DFT results

compound, symmetry, functional, formation energy [eV/atom]
ordered Hf0.25Zr0.75B, Cm, hybrid DFT (HSE06), -0.77
Pb6S5Se, C2/m, DFT-PBEsol, -0.56